Computed values

Cd₆Se₅Te (Pmm2, orthorhombic), Fᵢ⁰ center, 24-site supercell by optB88-vdW -> calculated largest eigenvalue gap in the neighborhood of the Fermi level 0.349 eV, calculated E_LUMO − E_HOMO 0.000 eV
ZrHf₃O (P1, triclinic), Vac_Zr⁰ center (12-fold site), supercell size: 30 atoms, reference: pure elements by DFT-HSE06 (remark: doubtful: it includes the strain energy of another functional's geometry) -> ΔEf 3.21 eV
Sn₂NiCu₂Ag₃ (P4̄m2, tetragonal) by DFT-r2SCAN -> cell length a 3.952 Å, c-axis length 8.283 Å
Ba3Ag4Sn2 (C2/m) by DFT-r2SCAN -> minimum distance between any two atoms 2.744 Å
CrRh3 (P-6m2), (11-20) surface, 5.3 Å film by DFT-HSE06 (remark: doubtful: it includes the strain energy of another functional's geometry) -> specific surface energy 2.72 J/m²
AlIr₂W (P4/mmm, tetragonal), (110) facet, 8.0 Å thick film by DFT-HSE06 (remark: doubtful: it includes the strain energy of another functional's geometry) -> specific surface energy 3.22 J/m²
Cs₂SiH₂F₄ (C2/m, monoclinic) by SevenNet-l3i5 (machine-learned potential) -> cell volume per atom 19.2 A^3/atom
ErPdGa (Pnma) by DFT-PBEsol -> cell length a 6.849 Å, unit-cell edge length b 4.394 Å, c-axis length 7.561 Å, density 10.03 g cm⁻³, avg. NN distance rNN 2.670 Å, minimum distance between any two atoms 2.572 Å
Ir₅VNb₄ (P4/mmm, tetragonal) by HSE12 -> calculated VBM–CBM gap 0.00 eV
Pd₆La₂P (R3̄m, rhombohedral), (0001) facet, 11.3 Å thick film by rev-vdW-DF2 -> DOS within ~0.2 eV of EF 0.395 states/eV per atom
Zr2Zn3Al2Sn (F222) by DFT-r2SCAN -> density 6.564 g cm⁻³, avg. NN distance rNN 2.859 Å, cell length a 8.233 Å, unit-cell edge length b 8.270 Å, c-axis length 16.39 Å, average bond length from Al to its 12 closest atoms 2.905 Å
La2Zn6SiGe (Amm2) by DFT-r2SCAN -> average bond length from Ge to its 5 closest atoms 2.592 Å
Ni₆RhFe (P4/mmm, tetragonal), Ru_Fe center, on 1 of 4 sublattice sites by vdW-DF2 -> DOS within ~0.4 eV of EF 1.487 states/eV per atom, spin polarization around the Fermi energy -30.81 %, M_tot per cell 23.58 Bohr magnetons, largest local spin magnetic moment μ_spin 2.751 Bohr magnetons
red lead (P4₂/mbc, tetragonal), Bi_Pb center (6-fold site), on 1 of 12 sublattice sites by DFT-r2SCAN -> M_tot per cell 0.999 Bohr magnetons, largest local spin magnetic moment μ_spin 0.146 Bohr magnetons
CuHf₄P (P4/mcc, tetragonal), Pd_Cu center, on 1 of 4 sublattice sites by SevenNet-0 (machine-learned potential) -> substitutional energy -1.18 eV
AlFe₁₄Si (P4/mmm, tetragonal), Vac_Fe⁰ center (site 1 of 5), 32-site supercell by PBEsol+DMFT -> largest paramagnetic-state d-shell local moment at long times 2.255 Bohr magnetons, largest unscreened (instantaneous) d-shell local moment 2.569 Bohr magnetons
IrCdRbCl₆ (P312, trigonal), (112̄0) facet, 13.0 Å thick film by TASK -> electron affinity 4.78 eV
AgIrZrSc (F4̄3m, cubic), Sc_Ag⁰ center, 32-site supercell by DFT-PBEsol -> DOS within ~0.4 eV of EF 0.850 states/eV per atom
Mn₄CrNb₅ (P4/mmm, tetragonal), (110) facet, 8.6 Å thick film by HSE12 (remark: doubtful: it includes the strain energy of another functional's geometry) -> specific surface energy 0.80 J/m²
BiIn₃Te₄ (I4/mmm, tetragonal), Vac_Te⁰ center (next to 2 Bi and 4 In), 32-site supercell by DFT-r2SCAN -> DOS within ~0.4 eV of EF 0.386 states/eV per atom
Hf₂PbBaO₆ (Amm2, orthorhombic), Sb_Pb center, on 1 of 4 sublattice sites by BEEF-vdW -> M_tot per cell 1.001 Bohr magnetons, largest local spin magnetic moment μ_spin 0.329 Bohr magnetons
Al₂Sc₃YN₆ (P2/m, monoclinic), Vac_Sc⁰ center (site 2 of 2), 24-site supercell by MS1 (remark: doubtful: the moment doesn't fit the electron count, so bands are partly filled on this k-mesh) -> M_tot per cell 2.319 Bohr magnetons, largest local spin magnetic moment μ_spin 0.280 Bohr magnetons
Cu₂AgNi (R3m, rhombohedral), (112̄0) facet, 7.9 Å thick film by DFT-PBEsol -> work function Φ 4.36 eV
GaIn₂P₃ (Pmn2₁, orthorhombic), Oᵢ⁰ center, supercell size: 24 atoms, reference: pure elements by TM (remark: doubtful: it includes the strain energy of another functional's geometry) -> ΔEf -1.58 eV
Pd₂SeS₃ (Pc, monoclinic), 2D slab, N = 2 layers by DFT (LDA) -> IP 5.15 eV
YRuZn2 (I4/mmm), neutral Zn vacancy, 32-atom cell by r2SCAN+rVV10 -> DOS within ~0.4 eV of EF 0.366 states/eV per atom
CuBaPS₄ (I4̄, tetragonal), (100) facet, 13.5 Å thick film by HISS -> calculated smallest direct gap 3.942 eV
TaTiGe (I4/mmm, tetragonal), (001) facet, 21.2 Å thick film by DFT (LDA) (remark: doubtful: it includes the strain energy of another functional's geometry) -> specific surface energy 1.58 J/m²
InAgCa₂, thin (100)-oriented layer, ~10 Å slab cut parallel to {110} of the cubic parent structure, with Ba occupying the outermost Ca sites by DFT-PBEsol -> avg. NN distance rNN 3.115 Å, thickness d from the bottommost to the topmost atom 9.284 Å, nearest-neighbour distance from a substitution site to the rest of the slab 3.366 Å
GaFeV (I4mm, tetragonal), (110) facet, 18.1 Å thick film by DFT-r2SCAN -> DOS within ~0.2 eV of EF 0.705 states/eV per atom
AuAgV₄S₈ (Cm, monoclinic) by DFT-PBEsol (remark: doubtful: two programs disagree under PBEsol) -> k at 589 nm 1.680
dimanganese arsenide, thin (110)-oriented layer, ~8 Å thick by DFT-PBEsol (remark: doubtful) -> work function Φ 4.47 eV